Calculated properties

| Crystal | Symmetry | System | Functional | Remark | Result |
|---|---|---|---|---|---|
| alpha-MnMoO4 | C2/m | Co substituting for Mn (site 2 of 2), 1 in 4 | r2SCAN meta-GGA | not the ground state | M_tot per cell 18 Bohr magnetons; largest atomic spin magnetic moment 4.250 Bohr magnetons |
| Hf4C3N(110) slab | P4/mmm | 6.9 Å film | PET-MAD-S 1.6 (machine-learned potential) | - | surface energy γ 1.82 J m-2 |
| Sc2Ti6As3P | Amm2 | - | r2SCAN meta-GGA | - | average distance d_avg from P to the 9 nearest atoms 2.689 Å |
| HfZr3C2N2 | Pmm2 | Mo substituting for Zr (site 3 of 3), 1 in 12 | vdW-DF-cx | - | average DOS within approximately ±0.4 eV of the Fermi level 0.267 states/eV per atom |